## Ba4MgSi2N6 [Fddd], (010) surface, ending in N over Ba4MgSi2N4, from the bulk band edges
r²SCAN results
ionisation energy: 2.78 eV

## Fe2RhPt [P4/mmm], (100) surface, ending in FePt over FeRh
r²SCAN results
E_vac − EF: 4.75 eV